Relaxed structures from a DFT study of SiH3N(CH3)2 adsorbed on Si-terminated IrSi(011) (axes b < a < c) precovered with 3.8 N(CH3)2 per nm²

They can include metastable forms and reference structures, such as a clean host or a free molecule. Learned potentials proposed many of the starting structures, and made any amorphous part.

A slab (C14H45Ir48N7Si49), relaxed in rev-vdW-DF2 with the first 48 atoms held:
163
Lattice="13.176 0 0 -5.5698 11.9409 0 0 0 27.5" pbc="T T F"
Si 6.923 2.416 6
Si -0.296 2.818 6
Si 2.237 5.401 6
Si 8.194 5.803 6
Si -2.449 8.386 6
Si 3.507 8.788 6
Si 6.04 11.371 6
Si -1.179 11.774 6
Ir 0.398 0.6 6.788
Ir 4.62 2.107 6.788
Ir 8.888 3.585 6.788
Ir -0.066 5.092 6.788
Ir 4.201 6.571 6.788
Ir 8.423 8.078 6.788
Ir -0.485 9.556 6.788
Ir 3.737 11.063 6.788
Ir 6.696 0.194 7.05
Ir 10.963 1.672 7.05
Ir 2.009 3.179 7.05
Ir 6.277 4.657 7.05
Ir -2.677 6.164 7.05
Ir 1.59 7.643 7.05
Ir 5.812 9.15 7.05
Ir -3.096 10.628 7.05
Si 2.703 0.961 7.837
Si 8.66 1.364 7.837
Si 11.193 3.947 7.837
Si 3.973 4.349 7.837
Si 6.506 6.932 7.837
Si -0.713 7.334 7.837
Si 1.82 9.917 7.837
Si 7.777 10.319 7.837
Si 12.434 0.724 8.916
Si 5.215 1.126 8.916
Si 7.747 3.709 8.916
Si 0.528 4.111 8.916
Si 3.061 6.694 8.916
Si 9.018 7.096 8.916
Si -1.625 9.68 8.916
Si 4.331 10.082 8.916
Ir 10.131 0.415 9.704
Ir 1.222 1.894 9.704
Ir 5.444 3.401 9.704
Ir 9.712 4.879 9.704
Ir 0.758 6.386 9.704
Ir 5.025 7.864 9.704
Ir -3.929 9.371 9.704
Ir 0.339 10.849 9.704
Ir 7.513 1.503 9.885
Ir -1.37 2.967 9.887
Ir 2.826 4.49 9.891
Ir 7.127 5.962 9.888
Ir -1.859 7.472 9.888
Ir 2.424 8.935 9.883
Ir 6.638 10.469 9.906
Ir -2.257 11.921 9.902
Si 3.501 2.269 10.709
Si 9.516 2.635 10.708
Si -1.192 5.258 10.716
Si 4.824 5.626 10.676
Si 7.307 8.257 10.7
Si 0.123 8.617 10.717
Si 2.615 11.229 10.707
Si -4.535 11.589 10.744
Si 0.129 2.078 11.926
Si 6.074 2.469 11.926
Si 8.648 5.056 11.923
Si 1.374 5.475 11.922
Si 3.883 8.079 11.865
Si -3.275 8.464 11.906
Si -0.77 11.03 11.947
Si 5.197 11.445 11.932
Ir 6.83 0.248 12.503
Ir 10.966 1.833 12.509
Ir 2.148 3.255 12.495
Ir 6.298 4.801 12.45
Ir -2.517 6.238 12.528
Ir 1.579 7.803 12.488
Ir 5.944 9.2 12.549
Ir -3.105 10.778 12.593
Ir 4.15 1.3 12.731
Ir 8.346 2.814 12.713
Ir -0.531 4.275 12.723
Ir 3.651 5.795 12.699
Ir 7.987 7.266 12.704
Ir -1.023 8.79 12.747
Ir 3.272 10.255 12.711
Ir 7.459 11.788 12.755
Si 5.635 6.955 13.296
Si 8.164 9.547 13.53
Si 9.04 0.598 13.597
Si 1.849 1.022 13.611
Si 4.362 3.593 13.587
Si 10.329 3.97 13.608
Si -0.308 6.562 13.617
Si 0.981 9.938 13.612
H 5.256 10.978 15.113
H -0.344 1.815 15.24
H 8.138 4.834 15.207
H 1.466 4.983 15.196
H -3.429 7.712 15.215
N 9.345 0.503 15.314
N 1.701 1.343 15.326
H 5.909 1.962 15.287
N 4.712 3.689 15.299
N 10.147 4.238 15.326
N 0.024 6.51 15.33
N 0.918 10.079 15.35
H -2.784 9.364 15.395
H -0.968 10.991 15.352
H 3.864 5.603 15.496
N 8.294 9.247 15.514
H -0.982 4.011 15.649
H 7.075 6.809 15.635
H 2.874 9.337 15.557
H 3.748 1.088 15.664
H 8.159 2.174 15.695
H -1.052 8.263 15.68
C -3.537 8.655 15.772
C 5.649 2.802 15.95
C 8.959 4.781 15.939
C 1.07 5.707 15.925
H -4.191 11.213 15.866
C 4.848 11.659 15.875
C 0.492 1.813 15.956
C -0.131 10.796 16.04
C 4.417 4.862 16.091
H 5.684 8.813 16.067
H 7.234 11.002 16.064
H 11.228 0.379 16.241
C 2.835 1.342 16.217
C 8.751 1.432 16.244
H 6.574 3.348 16.205
C -1.907 4.118 16.226
C -0.579 7.45 16.244
Si 7.005 8.161 16.225
C 2.067 9.769 16.172
C 8.208 10.54 16.25
H 0.635 2.838 16.343
H 9.151 5.8 16.331
H 1.903 6.349 16.27
H 0.229 11.768 16.431
H 5.35 5.342 16.457
H 2.975 2.334 16.684
H 2.456 10.674 16.668
H 4.507 11.05 16.736
H 0.213 1.181 16.825
H 9.525 1.968 16.823
H 8.626 4.167 16.8
H 0.698 5.148 16.807
H 5.24 2.394 16.896
H 11.172 3.241 16.9
H -1.814 5.014 16.866
H -1.342 6.971 16.893
H 0.179 7.897 16.909
H -3.396 8.493 16.853
H -0.516 10.216 16.904
H 2.705 0.6 17.036
H 8.085 0.922 16.971
H 3.808 4.604 16.981
H 1.812 9.038 16.965
H -4.83 10.37 17.33
H 7.397 8.112 17.669

A slab (C14H45Ir48N7Si49), relaxed in rev-vdW-DF2 with the first 48 atoms held:
163
Lattice="13.176 0 0 -5.5698 11.9409 0 0 0 27.5" pbc="T T F"
Si 6.923 2.416 6
Si -0.296 2.818 6
Si 2.237 5.401 6
Si 8.194 5.803 6
Si -2.449 8.386 6
Si 3.507 8.788 6
Si 6.04 11.371 6
Si -1.179 11.774 6
Ir 0.398 0.6 6.788
Ir 4.62 2.107 6.788
Ir 8.888 3.585 6.788
Ir -0.066 5.092 6.788
Ir 4.201 6.571 6.788
Ir 8.423 8.078 6.788
Ir -0.485 9.556 6.788
Ir 3.737 11.063 6.788
Ir 6.696 0.194 7.05
Ir 10.963 1.672 7.05
Ir 2.009 3.179 7.05
Ir 6.277 4.657 7.05
Ir -2.677 6.164 7.05
Ir 1.59 7.643 7.05
Ir 5.812 9.15 7.05
Ir -3.096 10.628 7.05
Si 2.703 0.961 7.837
Si 8.66 1.364 7.837
Si 11.193 3.947 7.837
Si 3.973 4.349 7.837
Si 6.506 6.932 7.837
Si -0.713 7.334 7.837
Si 1.82 9.917 7.837
Si 7.777 10.319 7.837
Si 12.434 0.724 8.916
Si 5.215 1.126 8.916
Si 7.747 3.709 8.916
Si 0.528 4.111 8.916
Si 3.061 6.694 8.916
Si 9.018 7.096 8.916
Si -1.625 9.68 8.916
Si 4.331 10.082 8.916
Ir 10.131 0.415 9.704
Ir 1.222 1.894 9.704
Ir 5.444 3.401 9.704
Ir 9.712 4.879 9.704
Ir 0.758 6.386 9.704
Ir 5.025 7.864 9.704
Ir -3.929 9.371 9.704
Ir 0.339 10.849 9.704
Ir 7.511 1.497 9.884
Ir -1.374 2.962 9.886
Ir 2.824 4.489 9.889
Ir 7.128 5.963 9.884
Ir -1.865 7.464 9.884
Ir 2.422 8.931 9.87
Ir 6.637 10.467 9.907
Ir -2.258 11.918 9.898
Si 3.504 2.265 10.7
Si 9.512 2.635 10.714
Si -1.196 5.256 10.721
Si 4.825 5.628 10.665
Si 7.308 8.254 10.704
Si 0.113 8.62 10.7
Si 2.62 11.22 10.709
Si -4.538 11.588 10.74
Si 0.114 2.07 11.921
Si 6.079 2.456 11.923
Si 8.656 5.046 11.93
Si 1.364 5.458 11.915
Si 3.881 8.073 11.86
Si -3.276 8.448 11.906
Si -0.774 11.014 11.947
Si 5.184 11.435 11.939
Ir 6.297 4.801 12.43
Ir 1.567 7.788 12.449
Ir 6.828 0.224 12.503
Ir 10.945 1.821 12.53
Ir 2.15 3.243 12.479
Ir -2.509 6.22 12.56
Ir 5.943 9.192 12.554
Ir -3.111 10.772 12.584
Ir 4.149 1.29 12.719
Ir 8.333 2.808 12.711
Ir -0.529 4.256 12.716
Ir 3.647 5.785 12.685
Ir 7.986 7.259 12.713
Ir -1.029 8.776 12.735
Ir 3.267 10.233 12.715
Ir 7.453 11.78 12.751
Si 5.632 6.944 13.297
Si 8.167 9.546 13.533
Si 9.031 0.606 13.611
Si 1.854 1.018 13.599
Si 4.359 3.595 13.567
Si 10.346 3.971 13.628
Si -0.284 6.572 13.62
Si 0.982 9.915 13.614
H 2.157 6.121 15.005
H -0.38 1.727 15.096
H 8.729 5.699 15.098
H 5.594 11.597 15.142
H 5.7 1.78 15.165
H -3.449 7.719 15.169
N 9.217 0.391 15.337
N 1.669 1.393 15.3
N 4.783 3.654 15.263
N 0.103 6.405 15.319
N 10.058 4.108 15.351
H -2.74 9.333 15.394
N 0.889 9.957 15.357
H -0.934 10.995 15.384
H 2.569 8.707 15.542
N 8.323 9.273 15.52
H 4.16 5.642 15.562
H 7.172 0.565 15.726
C 1.38 5.867 15.743
H 7.08 6.847 15.703
H 3.685 1.084 15.765
C 0.417 1.861 15.841
H 11.041 2.323 15.798
C 5.703 2.678 15.799
H 6.739 3.07 15.811
H 1.36 4.762 15.841
C -3.518 8.645 15.756
H -4.147 11.242 15.836
C 9.089 5.029 15.892
H -1.889 6.597 15.918
C 4.82 11.719 15.916
H 0.462 2.936 16.106
C 4.644 4.82 16.108
H 5.706 8.87 16.051
C -0.247 10.486 16.078
H 7.291 11.029 16.131
C 2.763 1.435 16.242
C 1.789 9.167 16.17
C 8.125 0.591 16.264
C 10.565 3.161 16.316
H 8.212 4.494 16.31
Si 7.019 8.217 16.251
C -4.9 10.567 16.259
H 4.582 10.718 16.326
C -0.906 6.386 16.352
H 5.634 5.176 16.458
H 2.936 2.459 16.621
H -0.807 9.678 16.592
H 10.809 0.387 16.743
H 9.516 5.644 16.711
H 1.679 6.29 16.72
H 1.241 8.36 16.687
H 0.142 1.308 16.763
H 8.2 1.552 16.808
H 5.433 2.389 16.834
H -3.379 8.445 16.832
H 9.748 2.761 16.941
H -0.961 5.402 16.852
H 2.285 9.78 16.946
H 0.066 11.212 16.856
H 11.305 3.62 17.002
H 4.035 4.593 17.006
H 2.542 11.731 17.021
H 2.554 0.782 17.116
H -0.693 7.143 17.137
H -4.705 10.394 17.33
H 7.393 8.207 17.7

A slab (C14H45Ir48N7Si49), relaxed in rev-vdW-DF2 with the first 48 atoms held:
163
Lattice="13.176 0 0 -5.5698 11.9409 0 0 0 27.5" pbc="T T F"
Si 6.923 2.416 6
Si -0.296 2.818 6
Si 2.237 5.401 6
Si 8.194 5.803 6
Si -2.449 8.386 6
Si 3.507 8.788 6
Si 6.04 11.371 6
Si -1.179 11.774 6
Ir 0.398 0.6 6.788
Ir 4.62 2.107 6.788
Ir 8.888 3.585 6.788
Ir -0.066 5.092 6.788
Ir 4.201 6.571 6.788
Ir 8.423 8.078 6.788
Ir -0.485 9.556 6.788
Ir 3.737 11.063 6.788
Ir 6.696 0.194 7.05
Ir 10.963 1.672 7.05
Ir 2.009 3.179 7.05
Ir 6.277 4.657 7.05
Ir -2.677 6.164 7.05
Ir 1.59 7.643 7.05
Ir 5.812 9.15 7.05
Ir -3.096 10.628 7.05
Si 2.703 0.961 7.837
Si 8.66 1.364 7.837
Si 11.193 3.947 7.837
Si 3.973 4.349 7.837
Si 6.506 6.932 7.837
Si -0.713 7.334 7.837
Si 1.82 9.917 7.837
Si 7.777 10.319 7.837
Si 12.434 0.724 8.916
Si 5.215 1.126 8.916
Si 7.747 3.709 8.916
Si 0.528 4.111 8.916
Si 3.061 6.694 8.916
Si 9.018 7.096 8.916
Si -1.625 9.68 8.916
Si 4.331 10.082 8.916
Ir 10.131 0.415 9.704
Ir 1.222 1.894 9.704
Ir 5.444 3.401 9.704
Ir 9.712 4.879 9.704
Ir 0.758 6.386 9.704
Ir 5.025 7.864 9.704
Ir -3.929 9.371 9.704
Ir 0.339 10.849 9.704
Ir 7.508 1.499 9.896
Ir -1.371 2.965 9.885
Ir 2.824 4.487 9.889
Ir 7.118 5.947 9.892
Ir -1.86 7.465 9.895
Ir 2.433 8.938 9.88
Ir 6.629 10.461 9.874
Ir -2.263 11.918 9.896
Si 3.492 2.276 10.706
Si 9.515 2.638 10.698
Si -1.184 5.243 10.728
Si 4.82 5.618 10.713
Si 7.318 8.236 10.68
Si 0.13 8.616 10.685
Si 2.626 11.229 10.717
Si -4.565 11.609 10.722
Si 0.118 2.079 11.927
Si 6.07 2.476 11.921
Si 8.615 5.058 11.927
Si 1.385 5.44 11.93
Si 3.927 8.041 11.918
Si -3.26 8.429 11.885
Si -0.794 11.053 11.883
Si 5.194 11.461 11.918
Ir 5.955 9.221 12.438
Ir 6.844 0.24 12.538
Ir 10.949 1.841 12.51
Ir 2.14 3.224 12.523
Ir 6.271 4.81 12.506
Ir -2.534 6.218 12.518
Ir 1.599 7.773 12.452
Ir -3.121 10.775 12.526
Ir 4.152 1.298 12.705
Ir 8.341 2.817 12.695
Ir 3.664 5.791 12.735
Ir 7.957 7.257 12.715
Ir -1.015 8.785 12.722
Ir 3.303 10.249 12.723
Ir 7.454 11.798 12.745
Ir -0.544 4.28 12.765
Si 8.162 9.554 13.377
Si 0.977 9.945 13.366
Si 9.076 0.628 13.62
Si 1.865 1.008 13.627
Si 4.35 3.564 13.631
Si 10.305 3.954 13.633
Si -0.325 6.569 13.606
Si 5.646 6.963 13.575
H 5.306 1.419 15.198
H 7.969 3.97 15.245
H 3.494 7.86 15.186
H 11.215 1.294 15.333
N 4.661 3.419 15.337
N 10.067 4.138 15.345
H 1.451 5.159 15.266
N 0.036 6.71 15.308
N 5.545 7.396 15.261
N 9.25 0.544 15.352
N 1.796 1.045 15.368
H 1.477 3.109 15.421
H 7.586 7.031 15.627
H -1.229 8.37 15.613
H -3.436 10.923 15.602
H -1.055 4.307 15.718
H 1.743 11.734 15.684
H 4.109 5.397 15.756
C 4.373 8.042 15.822
H 4.515 9.14 15.896
C 10.526 0.765 16.008
C 5.145 2.2 15.957
C 8.771 4.071 15.993
C 1.062 5.919 15.958
C 6.743 7.606 16.042
C 1.432 2.242 16.095
C -0.342 7.891 16.056
H 0.474 8.65 16.079
H 7.043 8.678 16.058
C -3.755 11.793 16.193
C 2.686 11.89 16.225
C -2.009 4.35 16.26
C 4.471 4.504 16.278
H 1.91 6.555 16.274
H 5.432 11.744 16.298
H 0.402 2.17 16.503
H 6.106 2.384 16.476
H 8.582 4.988 16.585
H 3.025 10.914 16.628
H -4.752 11.579 16.629
H 4.423 1.816 16.705
H 8.714 3.207 16.686
H 5.417 4.763 16.792
H -2.077 5.335 16.763
H 4.167 7.656 16.84
H 10.391 1.363 16.929
H 2.118 2.415 16.946
H 0.669 5.412 16.863
H -3.903 8.537 16.865
H 11.178 3.568 17.045
H -3.042 11.92 17.031
H 8.054 0.615 17.087
H 3.73 4.223 17.053
H 6.58 7.283 17.087
H -0.573 7.618 17.102
H -2.855 7.378 17.72
C -3.424 8.31 17.838
H -2.704 9.124 18.049
H 7.369 9.653 18.31
H 7.278 5.902 18.919
N 8.794 8.182 18.922
C 8.017 9.383 19.169
H -4.491 10.243 19.361
H 9.597 5.796 19.569
Si 8.38 6.659 19.613
H 7.373 9.252 20.051
H 7.921 6.896 21.013

A slab (C12H36Ir48N6Si48), relaxed in rev-vdW-DF2 with the first 48 atoms held:
150
Lattice="13.176 0 0 -5.5698 11.9409 0 0 0 27.5" pbc="T T F"
Si 6.923 2.416 6
Si -0.296 2.818 6
Si 2.237 5.401 6
Si 8.194 5.803 6
Si -2.449 8.386 6
Si 3.507 8.788 6
Si 6.04 11.371 6
Si -1.179 11.774 6
Ir 0.398 0.6 6.788
Ir 4.62 2.107 6.788
Ir 8.888 3.585 6.788
Ir -0.066 5.092 6.788
Ir 4.201 6.571 6.788
Ir 8.423 8.078 6.788
Ir -0.485 9.556 6.788
Ir 3.737 11.063 6.788
Ir 6.696 0.194 7.05
Ir 10.963 1.672 7.05
Ir 2.009 3.179 7.05
Ir 6.277 4.657 7.05
Ir -2.677 6.164 7.05
Ir 1.59 7.643 7.05
Ir 5.812 9.15 7.05
Ir -3.096 10.628 7.05
Si 2.703 0.961 7.837
Si 8.66 1.364 7.837
Si 11.193 3.947 7.837
Si 3.973 4.349 7.837
Si 6.506 6.932 7.837
Si -0.713 7.334 7.837
Si 1.82 9.917 7.837
Si 7.777 10.319 7.837
Si 12.434 0.724 8.916
Si 5.215 1.126 8.916
Si 7.747 3.709 8.916
Si 0.528 4.111 8.916
Si 3.061 6.694 8.916
Si 9.018 7.096 8.916
Si -1.625 9.68 8.916
Si 4.331 10.082 8.916
Ir 10.131 0.415 9.704
Ir 1.222 1.894 9.704
Ir 5.444 3.401 9.704
Ir 9.712 4.879 9.704
Ir 0.758 6.386 9.704
Ir 5.025 7.864 9.704
Ir -3.929 9.371 9.704
Ir 0.339 10.849 9.704
Ir 7.509 1.498 9.885
Ir -1.373 2.963 9.88
Ir 2.825 4.489 9.893
Ir 7.123 5.964 9.892
Ir -1.86 7.465 9.883
Ir 2.427 8.936 9.881
Ir 6.635 10.459 9.909
Ir -2.252 11.924 9.901
Si 3.496 2.276 10.713
Si 9.505 2.643 10.701
Si -1.18 5.248 10.715
Si 4.821 5.627 10.69
Si 7.312 8.239 10.73
Si 0.13 8.614 10.71
Si 2.615 11.226 10.718
Si -4.546 11.61 10.718
Si 0.134 2.087 11.923
Si 6.083 2.48 11.923
Si 8.637 5.08 11.932
Si 1.383 5.468 11.932
Si 3.892 8.075 11.875
Si -3.247 8.445 11.874
Si -0.741 11.043 11.936
Si 5.198 11.446 11.93
Ir 6.854 0.258 12.523
Ir 10.96 1.844 12.486
Ir 2.151 3.238 12.523
Ir 6.3 4.814 12.473
Ir -2.511 6.231 12.515
Ir 1.58 7.795 12.491
Ir -3.091 10.8 12.536
Ir 5.938 9.204 12.567
Ir 4.17 1.315 12.723
Ir 8.348 2.826 12.709
Ir -0.525 4.277 12.729
Ir 3.662 5.794 12.724
Ir -1.015 8.806 12.727
Ir 3.28 10.255 12.725
Ir 7.463 11.806 12.733
Ir 8 7.296 12.789
Si 5.643 6.963 13.364
Si 8.207 9.59 13.377
Si 9.063 0.612 13.606
Si 1.869 1.028 13.631
Si 4.354 3.591 13.614
Si 10.336 3.972 13.605
Si -0.326 6.581 13.62
Si 0.986 9.935 13.619
H 5.379 11.092 15.16
N 9.376 0.544 15.317
H 5.442 1.658 15.317
N 4.666 3.605 15.325
N 10.188 4.113 15.332
H 8.292 5.019 15.287
H 1.638 5.408 15.251
N -0.133 6.53 15.35
H -0.942 11.142 15.298
N 1.814 1.082 15.373
H 1.586 3.167 15.423
N 0.868 10.07 15.351
H -1.185 3.092 15.627
H 4.158 5.632 15.58
H 2.725 9.121 15.635
H -3.573 10.941 15.631
H 7.963 2.047 15.69
H -1.828 7.735 15.662
C 4.93 11.773 15.898
C 5.158 2.442 16.033
C 9.137 4.876 15.978
C 1.06 5.997 15.978
C -0.173 10.825 16.019
C 1.574 2.308 16.108
H 11.284 0.535 16.244
C 8.643 1.381 16.241
C 11.31 3.759 16.178
C 4.505 4.771 16.17
C -0.977 7.319 16.225
C 1.974 9.689 16.207
C -3.805 11.842 16.215
H 9.484 5.875 16.306
H 1.716 6.8 16.364
H -1.289 4.643 16.498
H 0.24 11.726 16.51
H 0.591 2.277 16.617
H 6.045 2.71 16.637
H 2.471 10.573 16.644
H 4.4 2.025 16.724
H 5.462 5.042 16.66
H -0.418 8.158 16.673
H -4.802 11.715 16.683
H 9.325 2.007 16.841
H 0.798 5.338 16.83
H -0.668 10.222 16.805
H 4.61 11.17 16.769
H 8.038 0.775 16.946
H 2.342 2.463 16.89
H 8.764 4.337 16.871
H 3.759 4.583 16.968
H 1.624 9.055 17.045
H -3.06 11.922 17.03
H 10.964 3.228 17.086
H -1.378 6.703 17.053
